Calculated properties

r²SCAN predicts that Er2SiO4S [Cmce, #64] has an electron effective mass for density of states calculations of 2.1 m0, a CB effective density of states at 300 K of 7.6e+19 cm^-3, an energy separation between the two lowest conduction bands of 0.29 eV, an effective mass (holes) of 0.78 m0, an effective hole mass for density of states calculations of 2.1 m0 and a 300 K effective density of valence-band states NV of 7.5e+19 cm^-3.
r2SCAN+rVV10 predicts that Rb4CeDy3S8 [R-3m] has an electron effective mass for density of states calculations of 0.88 m0, a CB effective density of states at 300 K of 2.1e+19 cm^-3, a CB1–CB2 separation within the CBM spin channel of 0.00 eV, an absolute energy difference between the majority- and minority-spin conduction band edges of 0.04 eV, an effective hole mass for density of states calculations of 16 m0 and a 300 K effective density of valence-band states NV of 1.6e+21 cm^-3.
r²SCAN predicts that KMgVO4 [R-3, #148] has an electron effective mass for density of states calculations of 23 m0, a CB effective density of states at 300 K of 2.7e+21 cm^-3, an energy separation between the two lowest conduction bands of 0.01 eV, an effective mass (holes) of 11 m0, an effective hole mass for density of states calculations of 23 m0 and a 300 K effective density of valence-band states NV of 2.7e+21 cm^-3.
r²SCAN gives Sr2Sn3O8 [P63mc] an electron effective mass for density of states calculations of 0.37 m0, a CB effective density of states at 300 K of 5.6e+18 cm^-3, an energy separation between the two lowest conduction bands of 0.90 eV, an effective mass (holes) of 8.3 m0, an effective hole mass for density of states calculations of 17 m0 and a 300 K effective density of valence-band states NV of 1.7e+21 cm^-3.